{"compound": "monoclinic In₅Co₂Y₄", "space_group": "P2/m", "method": "r²SCAN", "density of states at the Fermi level [per eV per atom]": 0.52}
{"compound": "Y3Fe8Co", "space_group": "R-3m", "method": "r²SCAN", "average Bader volume of Y [Å³]": 15.0, "average Bader volume of Fe [Å³]": 15.6, "average Bader volume of Co [Å³]": 17.2}
{"compound": "orthorhombic IrGdSi", "space_group": "Pnma", "method": "r²SCAN", "C11 [GPa]": 253, "C12 [GPa]": 84.8, "C13 [GPa]": 131, "C22 [GPa]": 233, "C23 [GPa]": 107, "C33 [GPa]": 159}
{"compound": "orthorhombic DyTeI", "space_group": "Pmmn", "method": "HSE06", "remark": "4f levels left out", "calculated direct gap E_g^dir [eV]": 2.02, "calculated energy gap including spin-orbit interaction [eV]": 1.74, "calculated SOC-corrected minimum direct gap [eV]": 1.77}
{"compound": "monoclinic V₂FeNaO₇", "space_group": "C2", "method": "r²SCAN+U", "electric field gradient V_zz at V [×10²¹ V/m²]": 4.09, "asymmetry parameter of the electric field gradient at V": 0.67, "absolute value of eQV_zz/h at the vanadium nucleus [MHz]": 5.14, "highest V NQR frequency [MHz]": 1.05}
{"compound": "tetragonal PtPd₂Ca₅", "space_group": "I4/mcm", "method": "r²SCAN", "cell volume per atom [Å3/atom]": 25.5}
{"compound": "monoclinic GaPd₃Mn", "space_group": "C2/c", "method": "r²SCAN", "volume scaling exponent of the magnetic moment": 0.33, "bulk modulus [GPa]": 154}
{"compound": "orthorhombic Ga₃Te₃I", "space_group": "Pnma", "method": "HSE06", "calculated direct gap E_g^dir [eV]": 2.14, "calculated energy gap including spin-orbit interaction [eV]": 1.87, "calculated SOC-corrected minimum direct gap [eV]": 1.91}
{"compound": "tetragonal Pt₂SrSi₂", "space_group": "P4/nmm", "method": "r²SCAN", "cell volume per atom [Å3/atom]": 18.3}
{"compound": "trigonal Ga₂Zr₈C₃N₃", "space_group": "P3̄m1", "method": "r²SCAN", "interband contribution to ε_2 at 3 eV": 10, "interband contribution to ε_2 at 5 eV": 7.6}
{"compound": "tetragonal InNi₂MnN", "space_group": "P4/mmm", "method": "r²SCAN", "E_f [eV per atom]": -0.21}
{"compound": "triclinic Cu₉La₂₀O₄₀", "space_group": "P1̄", "method": "r²SCAN", "electron DOS mass m_de [mₑ]": 6.6, "effective DOS N_c (T = 300 K) [per cm³]": 4.3e+20, "energy distance to the next-lowest conduction band with the same spin orientation [eV]": 0.00, "effective mass of holes [mₑ]": 6.9, "m_h* (DOS) [mₑ]": 8.2, "valence band effective density of states N_v at 300 K [per cm³]": 5.9e+20}